We ran ωB97M-V/C-PCM//B3LYP-D4 on the aqueous cleavage of the B-N bond of B(OH)2-NHB(NH2)2 (a cluster model of boron nitride) by acid hydrolysis with H3O⁺ (explicit solvation by 3 further H2O, 1 mol dm⁻³ etchant, by an associative mechanism) (remark: this method missed its lab check) and found that its Gibbs free energy barrier at 25 °C (largest rise from the reactants or any preceding minimum) is 41.9 kJ/mol and its base-10 logarithm of the per-bond Eyring rate in s⁻¹ at 25 °C and an etchant concentration of 1 mol L⁻¹ is 5.5.
We ran LC-ωPBE-D3(BJ)/SMD//B3LYP-D4 on water-induced Si–N bond scission in aqueous Si(CH3)(NH2)2-NHSiH3 (a molecular model of SiCN) (+3 explicit H2O, pure H2O, associative) (remark: this method missed its lab check; ωB97M-V's Si-N barriers are far below those from measured etch rates) and found that its Gibbs free energy barrier at 25 °C (largest rise from the reactants or any preceding minimum) is 72.9 kJ/mol and its log10 k (Eyring, per bond, k in s⁻¹, 25 °C, pure water) is 0.0.
When Si–Si bond oxidation in SiH2(OH)-SiF3 (Si cluster model) by aqueous HO2⁻ (3 additional explicit water molecules, 1 M etchant, stepwise oxidation) is calculated with ωB97M-V/SMD//B3LYP-D4 (remark: this method missed its lab check), the Gibbs free energy barrier at 25 °C (largest rise from the reactants or any preceding minimum) is 37.5 kJ/mol and the base-10 logarithm of the per-bond Eyring rate in s⁻¹ at 25 °C and an etchant concentration of 1 mol L⁻¹ is 6.2.
When the aqueous cleavage of the Si-O bond of Si(OH)2F-OSiH3 (a cluster model of SiO2) by H2O2 (keeping its O-O bond) (3 further explicit waters, etchant at 1 mol/L, associative path) is calculated with LC-ωPBE-D3(BJ)/SMD//B3LYP-D4 (remark: this method missed its lab check), the Gibbs free energy barrier at 25 °C (largest rise from the reactants or any preceding minimum) is 83.5 kJ/mol and the base-10 logarithm of the per-bond Eyring rate in s⁻¹ at 25 °C and an etchant concentration of 1 mol L⁻¹ is -1.8.
When the aqueous cleavage of the In-N bond of In(OH)2(H2O)-NHIn(OH)2(H2O) (a cluster model of InN) by H2O2 (keeping its O-O bond) (1 M etchant, 3 more waters treated explicitly, bond from the metal to the incoming group forms first) is calculated with ωB97M-V/C-PCM//B3LYP-D4 (remark: this method missed its lab check; the metal has fewer neighbors than in many solids, so may react far more easily than its film; the metal may hold too few waters; ωB97M-V's barriers on metals are below measured ones; forms with a further bridge, which can be much lower, were left out), the Gibbs free energy barrier at 25 °C (largest rise from the reactants or any preceding minimum) is 76.2 kJ/mol and the base-10 logarithm of the per-bond Eyring rate in s⁻¹ at 25 °C and an etchant concentration of 1 mol L⁻¹ is -0.6.
We ran r2SCAN-D4/SMD//B3LYP-D4 on the GeHF2-GeH3 + HF reaction in water (Ge-Ge cleavage, Ge cluster model) (explicit solvation by 3 further H2O, 1 mol dm⁻³ etchant, by an associative mechanism) (remark: this method missed its lab check; the vibrations don't confirm a saddle; ωB97M-V's barriers for Ge and SiGe are far above those from measured etch rates) and found that its Gibbs free energy barrier at 25 °C (largest rise from the reactants or any preceding minimum) is 151.2 kJ/mol and its base-10 logarithm of the per-bond Eyring rate in s⁻¹ at 25 °C and an etchant concentration of 1 mol L⁻¹ is -13.7.
When attack of HF2⁻ in water that cleaves the Si–N bond at the SiF-NH corner of a Si4(NH)6 cage (a model of silicon nitride with the other corners H-capped) (explicit solvation by 3 further H2O, 1 mol dm⁻³ etchant, by an associative mechanism) is calculated with r2SCAN-D4/SMD//B3LYP-D4 (remark: this method missed its lab check; ωB97M-V's Si-N barriers are far below those from measured etch rates), the Gibbs free energy barrier at 25 °C (largest rise from the reactants or any preceding minimum) is 30.3 kJ/mol and the base-10 logarithm of the per-bond Eyring rate in s⁻¹ at 25 °C and an etchant concentration of 1 mol L⁻¹ is 7.5.
When Si-Si bond cleavage in SiH(SiH3)2-SiH3 (a cluster model of silicon) by H2F3⁻ in aqueous solution (explicit solvation by 3 further H2O, 1 mol dm⁻³ etchant, by an associative mechanism) is calculated with ωB97M-V/SMD//B3LYP-D4 (remark: this method missed its lab check), the Gibbs free energy barrier at 25 °C (largest rise from the reactants or any preceding minimum) is 111.2 kJ/mol, the base-10 logarithm of the per-bond Eyring rate in s⁻¹ at 25 °C and an etchant concentration of 1 mol L⁻¹ is -6.7 and the log k_2 (Eyring, per bond, k_2 in M⁻¹ s⁻¹, 25 °C, infinite dilution) is -6.7.
We ran DLPNO-CCSD(T)/CBS//B3LYP-D4 plus ωB97M-V/SMD solvation on the aqueous cleavage of the Si-F bond of Si(OSiH3)(OH)2-F (a cluster model of fluorinated SiO2) by OH⁻ (microsolvated by 3 extra waters, 1 mol/L etchant, associative route, not the most favorable path found) (remark: this method missed its lab check) and found that its Gibbs free energy barrier at 25 °C (largest rise from the reactants or any preceding minimum) is 65.3 kJ/mol.
We ran ωB97M-V/C-PCM//B3LYP-D4 on aqueous acid attack by H3O⁺ on cluster-modeled Ta2O5 (TaO(OH)2-OTaO(OH)2) with hydrolytic Ta-O bond rupture (microsolvated by 3 additional H2O, c(etchant) = 1 mol/L, bond hydrolysis) (remark: this method missed its lab check; the metal has fewer neighbors than in many solids, so may react far more easily than its film; the metal may hold too few waters; ωB97M-V's barriers on metals are below measured ones; forms with a further bridge, which can be much lower, were left out) and found that its Gibbs free energy barrier at 25 °C (largest rise from the reactants or any preceding minimum) is 110.3 kJ/mol and its base-10 logarithm of the per-bond Eyring rate in s⁻¹ at 25 °C and an etchant concentration of 1 mol L⁻¹ is -6.5.
We ran LC-ωPBE-D3(BJ)/SMD//B3LYP-D4 on the aqueous cleavage of the Ti-N bond of Ti(OOH)(OH)2-NHTi(OH)3 (a cluster model of titanium nitride in peroxide) by H3PO4 (1 M etchant, 3 more waters treated explicitly, bond from the metal to the incoming group forms first) (remark: this method missed its lab check; the metal has fewer neighbors than in many solids, so may react far more easily than its film; the metal may hold too few waters; ωB97M-V's barriers on metals are below measured ones; forms with a further bridge, which can be much lower, were left out) and found that its Gibbs free energy barrier at 25 °C (largest rise from the reactants or any preceding minimum) is 37.0 kJ/mol and its base-10 logarithm of the per-bond Eyring rate in s⁻¹ at 25 °C and an etchant concentration of 1 mol L⁻¹ is 6.3.
When Ga–As bond cleavage in Ga(OH)2(H2O)-AsH2 (a cluster model of GaAs) by OH⁻ in aqueous solution (2 further explicit waters, etchant at 1 mol/L, an alternative to the lowest path found, hydrolysis) is calculated with LC-ωPBE-D3(BJ)/SMD//B3LYP-D4 (remark: this method missed its lab check; the metal has fewer neighbors than in many solids, so may react far more easily than its film; the metal may hold too few waters; ωB97M-V's barriers on metals are below measured ones), the Gibbs free energy barrier at 25 °C (largest rise from the reactants or any preceding minimum) is 103.9 kJ/mol.
We ran r2SCAN-D4/SMD//B3LYP-D4 on the aqueous reaction in which the HO2⁻ anion oxidizes the germanium–silicon bond of the SiGe model cluster GeH2(SiH3)-SiH3 (stepwise oxidation, etchant concentration 1 mol/L, no extra explicit H2O) (remark: this method missed its lab check; with so few waters the separated reactants lie too high, so the etchant seems too reactive; ωB97M-V's barriers for Ge and SiGe are far above those from measured etch rates) and found that its Gibbs free energy barrier at 25 °C (largest rise from the reactants or any preceding minimum, including off-path minima) is 25.2 kJ/mol and its base-10 logarithm of the per-bond Eyring rate in s⁻¹ at 25 °C and an etchant concentration of 1 mol L⁻¹ is 8.4.
When aqueous acid attack by H3O⁺ on cluster-modeled SnO2 (Sn(OH)3-OSn(OH)3) with hydrolytic Sn-O bond rupture (microsolvated by 6 additional H2O, c(etchant) = 1 mol/L, bond hydrolysis) is calculated with r2SCAN-D4/SMD//B3LYP-D4 (remark: this method missed its lab check; the metal has fewer neighbors than in many solids, so may react far more easily than its film; the metal may hold too few waters; ωB97M-V's barriers on metals are below measured ones; forms with a further bridge, which can be much lower, were left out), the Gibbs free energy barrier at 25 °C (largest rise from the reactants or any preceding minimum) is 44.0 kJ/mol and the base-10 logarithm of the per-bond Eyring rate in s⁻¹ at 25 °C and an etchant concentration of 1 mol L⁻¹ is 5.1.
We ran PBE0-D3(BJ)/SMD//B3LYP-D4 on aqueous Si–Si hydrolysis of the silicon model cluster SiH2(OH)–Si(OH)3 (+3 explicit H2O, pure H2O, associative) (remark: this method missed its lab check) and found that its Gibbs free energy barrier at 25 °C (largest rise from the reactants or any preceding minimum) is 113.5 kJ/mol and its log10 k (Eyring, per bond, k in s⁻¹, 25 °C, pure water) is -7.1.
We ran ωB97M-V/SMD//B3LYP-D4 on aqueous-phase hydrolysis of the Si–O linkage in Si(CH3)(OH)2-OSiH3, a cluster mimicking a low-dielectric-constant organosilicate, with the assistance of NH3 (explicit solvation by 3 further H2O, 1 mol dm⁻³ etchant, by an associative mechanism) (remark: this method missed its lab check) and found that its Gibbs free energy barrier at 25 °C (largest rise from the reactants or any preceding minimum) is 69.8 kJ/mol, its base-10 logarithm of the per-bond Eyring rate in s⁻¹ at 25 °C and an etchant concentration of 1 mol L⁻¹ is 0.6 and its log k_2 (Eyring, per bond, k_2 in M⁻¹ s⁻¹, 25 °C, infinite dilution) is 0.6.
When the Sn(OH)3-NHSn(OH)3 + HCl reaction in water (Sn–N cleavage, cluster model of an oxidized Sn nitride surface) (3 extra explicit H2O, [preassociated etchant] = 1 M, via initial coordination of the entering group to the metal) is calculated with LC-ωPBE-D3(BJ)/SMD//B3LYP-D4 (remark: this method missed its lab check; the metal has fewer neighbors than in many solids, so may react far more easily than its film; the metal may hold too few waters; ωB97M-V's barriers on metals are below measured ones; forms with a further bridge, which can be much lower, were left out), the Gibbs free energy barrier at 25 °C (largest rise from the reactants or any preceding minimum) is 53.6 kJ/mol and the base-10 logarithm of the per-bond Eyring rate in s⁻¹ at 25 °C and a pre-associated etchant concentration of 1 mol L⁻¹ is 3.4.
We ran PBE0-D3(BJ)/SMD//B3LYP-D4 on the cleavage of the Ge–Si bond by aqueous F⁻ in the Ge(SiH3)(OH)2-SiH3 cluster model of SiGe (microsolvated by 6 extra waters, 1 mol/L etchant, associative route, not the most favorable path found) (remark: this method missed its lab check; rough, as a constrained structure stands in for a saddle; ωB97M-V's barriers for Ge and SiGe are far above those from measured etch rates) and found that its Gibbs free energy barrier at 25 °C (largest rise from the reactants or any preceding minimum) is 123.9 kJ/mol.
When the aqueous cleavage of the Sn-O bond of Sn(OH)3-OIn(OH)2(H2O) (a cluster model of an oxide of In, Ga, Zn or Sn, such as IGZO or ITO) by H3PO4 (1 M etchant, 3 more waters treated explicitly, bond from the metal to the incoming group forms first) is calculated with r2SCAN-D4/SMD//B3LYP-D4 (remark: this method missed its lab check; the metal has fewer neighbors than in many solids, so may react far more easily than its film; the metal may hold too few waters; ωB97M-V's barriers on metals are below measured ones; forms with a further bridge, which can be much lower, were left out), the Gibbs free energy barrier at 25 °C (largest rise from the reactants or any preceding minimum) is 68.2 kJ/mol and the base-10 logarithm of the per-bond Eyring rate in s⁻¹ at 25 °C and an etchant concentration of 1 mol L⁻¹ is 0.8.
We ran ωB97M-V/C-PCM//B3LYP-D4 on Ge(OH)3-H oxidation at the Ge-H bond (oxidant: AcOOH, solvent: water) (etchant conc. 1 M, 3 added explicit waters, alternate to the lowest path located, single-step oxidation mechanism) (remark: this method missed its lab check; probably too high, as this functional overestimates saddles with a long O-O bond; ωB97M-V's barriers for Ge and SiGe are far above those from measured etch rates) and found that its Gibbs free energy barrier at 25 °C (largest rise from the reactants or any preceding minimum) is 149.2 kJ/mol.
We ran r2SCAN-D4/SMD//B3LYP-D4 on the aqueous cleavage of the Si-O bond of Si(CH=CH2)(OH)2-OSiH3 (a cluster model of a low-k film or a silane's monolayer) by acid hydrolysis with H3O⁺ (3 additional explicit water molecules, 1 M etchant, direct pathway without an adduct, not the lowest path found) (remark: this method missed its lab check; probably too high, as the hydronium must stay beside the bond) and found that its Gibbs free energy barrier at 25 °C (largest rise from the reactants or any preceding minimum) is 98.8 kJ/mol.
We ran ωB97M-V/SMD//B3LYP-D4 on the aqueous cleavage of the Si-O bond of SiF3-OSi(CH3)3 (a cluster model of a silylated oxide or low-k film) by water (helped by H3PO4) (explicit solvation by 3 further H2O, 1 mol dm⁻³ etchant, by an associative mechanism) (remark: this method missed its lab check) and found that its Gibbs free energy barrier at 25 °C (largest rise from the reactants or any preceding minimum) is 55.9 kJ/mol, its base-10 logarithm of the per-bond Eyring rate in s⁻¹ at 25 °C and an etchant concentration of 1 mol L⁻¹ is 3.0 and its log k_2 (Eyring, per bond, k_2 in M⁻¹ s⁻¹, 25 °C, infinite dilution) is 3.0.
When Si–O bond cleavage in SiF3-OSi(OH)2F (a cluster model of SiO2) by HF2⁻ in aqueous solution (explicit solvation by 3 further H2O, 1 mol dm⁻³ etchant, by an associative mechanism) is calculated with ωB97M-V/SMD//B3LYP-D4 (remark: this method missed its lab check), the Gibbs free energy barrier at 25 °C (largest rise from the reactants or any preceding minimum) is 20.5 kJ/mol and the base-10 logarithm of the per-bond Eyring rate in s⁻¹ at 25 °C and an etchant concentration of 1 mol L⁻¹ is 9.2.
When the aqueous cleavage of the Si-O bond of Si(OSiH3)(OH)2-OSiH3 (a cluster model of SiO2) by HF (no further explicit waters, etchant at 1 mol/L, associative path) is calculated with ωB97M-V/C-PCM//B3LYP-D4 (remark: this method missed its lab check), the Gibbs free energy barrier at 25 °C (largest rise from the reactants or any preceding minimum) is 104.7 kJ/mol and the base-10 logarithm of the per-bond Eyring rate in s⁻¹ at 25 °C and an etchant concentration of 1 mol L⁻¹ is -5.5.